{"formula": "AsTe", "sg": "Fm-3m, No. 225", "xc": "r2SCAN+rVV10", "pressure coefficient of the highest zone-center phonon frequency [cm⁻¹ per GPa]": 5.78, "mode Grüneisen parameter of the highest-frequency zone-center phonon": 2.79, "minimum Grüneisen parameter of zone-center modes above 50 cm⁻¹": 2.79, "bulk modulus under hydrostatic pressure [GPa]": 71, "highest Γ-point phonon frequency without LO–TO splitting [cm⁻¹]": 147}